ωB97M-V//ωB97X-D3(BJ) gives the gas-phase ion-pair formation e⁻ + SiMe3Cl → SiMe2Cl⁺ + CH3⁻ + e⁻ (remark: not checked against measurements) a thermodynamic energy threshold E_thr at 0 K of 10.55 eV.
r2SCAN ΔSCF on r2SCAN+rVV10 geometries gives a Si atom (in SiH3; bonded to 3 H, and to O of the surface) of reacted SiH4 (split into SiH3 (on O) and H (on Zr)) on bare monoclinic ZrO2(-111) (coverage 0.75 per nm²) (remark: not checked against measurements; other products may be lower) a Si 2p3/2 CLS relative to Si coordinated to 4 H in an isolated SiH₄ molecule of -1.39 eV, a ΔBE_initial(Si 2p3/2) vs. Si bonded to 4 H in SiH₄(g) of 0.14 eV and a final-state effect on the Si 2p3/2 core-electron binding energy shift from Si bonded to 4 H in gaseous SiH₄ of -1.53 eV.